Crystal, Symmetry, System, Theory, Remark, Result
β-Ga2O3, C2/m, "Te on O's site, in its lowest form at each charge", HSE06 hybrid DFT, it may have changed its form; not checked against measurements, "change in formation energy at -2% biaxial strain in the (001) plane (charge +2, Fermi level at the valence band top) 298 meV"
4H-silicon carbide, -, "F_i–B_C complex, lowest-energy configuration for each charge state", HSE06 hybrid DFT, it may have changed its form; a charge isn't stable at this strain; not checked against measurements, "change in formation energy at -2% biaxial strain in the (001) plane (charge +2, Fermi level at the valence band top) 942 meV"
wurtzite aluminum nitride, P6_3mc, "Pt_Al, lowest-energy configuration for each charge state", HSE06 hybrid DFT, a doubtful electronic state; it may have changed its form; not checked against measurements, "change in formation energy at -2% biaxial strain in the (001) plane (charge -1, Fermi level at the valence band top) 308 meV"
β-silicon nitride, P6_3/m, "C_Si, lowest-energy configuration for each charge state", HSE06 hybrid DFT, the supercell may bias an open shell's anisotropy; a charge isn't stable at this strain; not checked against measurements, "change in formation energy at -2% biaxial strain in the (001) plane (charge +1, Fermi level at the valence band top) 74 meV"
wurtzite gallium nitride, -, "Ag_Ga, lowest-energy configuration for each charge state", HSE06 hybrid DFT, it may have changed its form; not checked against measurements, change in formation energy at -2% biaxial strain in the (001) plane (charge 0) 109 meV
rock-salt zirconium nitride, Fm-3m, Ir_Zr, DFT (PBEsol), a doubtful electronic state; it may have changed its form; not checked against measurements, change in formation energy at -2% biaxial strain in the (001) plane -511 meV; change in formation energy at +2% biaxial strain in the (001) plane 54 meV
hexagonal La2O3, P-3m1, "Y on La's site, in its lowest form at each charge", HSE06 hybrid DFT, the supercell may bias an open shell's anisotropy; it may have changed its form; not checked against measurements, "change in formation energy at -2% biaxial strain in the (001) plane (charge +1, Fermi level at the valence band top) -26 meV"
baddeleyite-type hafnium oxide, -, "v_O–Sn_Hf complex, lowest-energy configuration for each charge state", HSE06 hybrid DFT, it may have changed its form; not checked against measurements, change in formation energy at -2% biaxial strain in the (001) plane (charge 0) -181 meV
rhombohedral lanthanum aluminate, R-3c, "v_O, lowest-energy configuration for each charge state", HSE06 hybrid DFT, "rough, as the host's stress is far from linear; it may have changed its form; not checked against measurements", "change in formation energy at -2% biaxial strain in the (001) plane (charge +2, Fermi level at the valence band top) 48 meV"